crystal  space group  system  theory  remark  binding energy (positive for attraction) [eV]
cubic copper (Cu)  Fm-3m  B-H pair (interstitial B and interstitial H), supercell: 108 sites, separation: 2.73 Å, shared host neighbors: 2, Cu neighbors: 6 for B, 6 for H  RPBE on rescaled r2SCAN geometries  not checked against measurements; the lone B has another site of nearly the same energy  -0.038